Simulation summary

compound, symmetry, case, method, PBEsol energy relative to the mixture of competing phases [meV per atom]
Cu3 O4 V1, "I-42m, #121", compare: mixture, PBEsol against the same mixture relaxed again, 39